Calculated properties

1. KScSe₂ [C2/c]: HSE06 computed least direct gap 3.12 eV, computed band gap with spin-orbit coupling 3.07 eV, density 3.11 g/cm³, energy above competing phases 146 meV/atom
2. CsNb₃Sn₅ [P6/mmm]: r2SCAN+rVV10 density 7.34 g/cm³, energy above competing phases 54 meV/atom, cohesive energy 4.47 eV/atom, states at Fermi level 0.30 per eV per atom
3. Sc2PtGe6 [Cmmm], (061) surface: r2SCAN work function 4.4 eV
4. YCuMgS3 [Pnma]: r2SCAN volume 18 Å³/atom
5. bixbyite La₂O₃: HSE06 net magnetic moment 0.0 μB/atom
6. PtIn₂O₄ [P2₁/c]: HSE06 computed band gap 1.4 eV
7. Ag23InBAs7S32 [P1]: r2SCANh energy above competing phases 21 meV/atom
8. L21 Ru₂NbAl(110): r2SCAN surface energy 2.8 J/m2
9. MgAl₁₂ [R3̄]: r2SCAN bulk modulus 87 GPa
10. Zn₂PdO₃ [P4₂/mmc]: HSE06 volume 12 Å³/atom
11. ScGaO₃ [C2/m]: HSE06 computed least direct gap 5.33 eV
12. PdTeS [P3m1]: r2SCAN+rVV10 density 7.23 g/cm³, energy above competing phases 54 meV/atom, cohesive energy 3.63 eV/atom, states at Fermi level 0.38 per eV per atom
13. SrSn₂Bi(041) [Cmcm]: r2SCAN+rVV10 work function 3.9 eV
14. TiTa₃S₆ [Pmma]: r2SCAN+rVV10 (remark: the magnetic order is undecided) net magnetic moment 0.0 μB/atom
15. Li₂AgI₃ [Cmc2₁]: HSE06 computed least direct gap 4.23 eV
16. Cu₂MgGeO₄ [P2/c]: HSE06 with spin-orbit coupling excess of the least direct gap over the band gap by HSE06 with spin-orbit coupling 0.18 eV, narrowing of HSE06's band gap by spin-orbit coupling 0.01 eV
17. CaMg₄ZnN₄ [P3̄1m]: r2SCAN computed band gap 2.0 eV
18. AlSbO4 [I41md], interstitial F: r2SCAN, against HSE06's band edges defect's donor level, below the conduction-band bottom 1.29 eV, defect's acceptor level, above the valence-band top 2.16 eV, defect's deepest level, from the nearer band edge 1.29 eV
19. TmAlO3 [Pnma], (121) surface: r2SCAN (remark: 4f levels left out) ionization energy 6.7 eV
20. CsNdTe2 [R-3m]: HSE06 (remark: 4f moments left out) net magnetic moment 0.0 μB/atom
21. MgSnO2(OH)2 [C2/m]: r2SCAN+rVV10 density 4.37 g/cm³, energy above competing phases 34 meV/atom, cohesive energy 4.58 eV/atom
22. Al₂Mo₂O₈(AsO₄) [C2/c]: PBE0 formation energy -2.0 eV/atom
23. Na2PdSnSe4 [I4/mcm]: HSE06 computed band gap 1.8 eV
24. Co₈Si₁₅As [F4̄3m], spin-restricted: r2SCAN formation energy -0.4 eV/atom